When interstitial O in amorphous Ga-Zn oxide (Ga:Zn = 2:1) (at a site where it rests at charge 0 as a peroxide ion, with O bonded to Ga at 1.95 Å, Zn at 2.03 Å, Ga at 2.03 Å, and O bonded to Ga at 1.99 Å, Zn at 2.22 Å, Fermi level at the conduction band minimum, against ½O2) is calculated with HSE06 (remark: a learned potential made the glass; not checked against measurements, and a related check on crystals missed; one site in one model), the E^f (q = 0) is 1.47 eV.
We ran rev-vdW-DF2 on Cu(CF3C(O)CC(CF3)O)(cod) adsorbed on Al/Cu-terminated θ-CuAl2(101) (cod: 1,5-cyclooctadiene) (remark: this method missed its lab check; some starts fell apart, so it may be short-lived) and found that its formation energy relative to Cu(s), CH$_4$(g), H$_2$O(g), HF(g) and H$_2$(g) is 16.52 eV.
When interstitial H near the SiO$_2$/Si$_{0.5}$Ge$_{0.5}$(001) interface, with the Si$_{0.5}$Ge$_{0.5}$ strained to Si (1.1 Å into the amorphous SiO2 from interface 2, bonded to 1 O at charge +1, bonded to 1 Si at charge -1, Fermi level at the VBM of Si0.5Ge0.5, against H2 molecules) is calculated with HISS (remark: one site in one model; not checked against measurements), the defect formation energy E$_f$ for q = +1 is 0.87 eV and the defect formation energy E$_f$ for q = -1 is 1.73 eV.
When a Si monovacancy near the interface between HfSiO$_4$ and Si(001) (0.4 Å into the Si from interface 1, the upper (001) face of Si against HfSiO4, at a site bonded to 2 O + 2 Si, Fermi level at the VBM of Si, against Si) is calculated with HISS (remark: one site in one model; includes a wider rearrangement of the stack; not converged with the cell's size; not checked against measurements), the defect formation energy E$_f$ for q = 0 is 2.50 eV, the defect formation energy E$_f$ for q = -1 is 4.26 eV and the defect formation energy E$_f$ for q = -2 is 5.49 eV.
We ran HISS on a Ga vacancy near the SiO$_2$/GaN(1$\bar{1}$00) interface (3.4 Å into the GaN from interface 2, at a site bonded to 4 N, Fermi level at the VBM of GaN, against α-Ga) (remark: one site in one model; a hybrid's energy for a metal is a doubtful reference; not checked against measurements) and found that its defect formation energy E$_f$ for q = 0 is 8.17 eV, its defect formation energy E$_f$ for q = -1 is 10.00 eV, its defect formation energy E$_f$ for q = -2 is 12.31 eV and its defect formation energy E$_f$ for q = -3 is 15.39 eV.
When atomic Al adsorbed on Al/Rh-terminated RhAl(110) precovered with 15.8 Al per nm² (1.01 nm² cell) is calculated with r2SCAN+rVV10//rev-vdW-DF2 (remark: the same calculation in rev-vdW-DF2 missed its lab check on clean surfaces; the surface itself rearranges), the formation energy referenced to solid Al is 0.77 eV and the adsorption energy penalty vs. the clean surface (positive = weaker binding) is 1.32 eV.
We ran optB88-vdW//rev-vdW-DF2 on N adatom on Mo(321) precovered with 14.4 NH per nm² (slab cell with a surface area of 1.11 nm²) (remark: the same calculation in rev-vdW-DF2 missed its lab check on clean surfaces; the layer rearranges into a higher form than its reference, and a lower one may exist; the search may have missed a lower arrangement of the layer) and found that its E$_f$ (vs. NH$_3$(g), H$_2$(g)) is -0.24 eV and its adsorption energy penalty vs. the clean surface (positive = weaker binding) is 0.65 eV.
When OCCH$_2$CC(O)O(ads) on Ir(100) is calculated with RPBE//rev-vdW-DF2 (remark: the same calculation in rev-vdW-DF2 missed its lab check), the formation energy relative to H$_2$O(g), CH$_4$(g) and H$_2$(g) is 6.48 eV.
When CH3N adsorbed on Al/Ru-terminated RuAl(110) is calculated with rev-vdW-DF2 (remark: this method missed its lab check), the formation energy relative to CH$_4$(g), NH$_3$(g) and H$_2$(g) is 0.15 eV.
When O_i point defect near the interface of a-HfO$_2$ on a-In$_2$O$_3$ (1.7 Å into the amorphous HfO2 from interface 2, bonded to 2 In + 1 O at charge +2, bonded to 2 Hf + 1 In at charge -2, Fermi level at the VBM of amorphous In2O3, against O2 molecules) is calculated with HSE06 (remark: one site in one model; includes a wider rearrangement of the stack; the defect moves or rebonds away from this site; not converged with the cell's size; not checked against measurements), the defect formation energy E$_f$ for q = -2 is 4.20 eV.
When NH2NH adsorbed on Ru(0001) precovered with 1.3 hfac per nm² (1.59 nm² cell, hfac: hexafluoroacetylacetonate) is calculated with rev-vdW-DF2 (remark: this method missed its lab check on clean surfaces), the E$_f$ (vs. NH$_3$(g), H$_2$(g)) is -0.40 eV.
When the cyclic fragment cyclo[CH(SiCl$_2$)CHCHCHCH] adsorbed at the Si/Ti-terminated (131) facet of C54-TiSi$_2$, with a < b < c is calculated with RPBE//rev-vdW-DF2 (remark: the same calculation in rev-vdW-DF2 missed its lab check; some starts fell apart, so it may be short-lived), the formation energy relative to HCl(g), SiH$_4$(g), CH$_4$(g) and H$_2$(g) is 4.24 eV.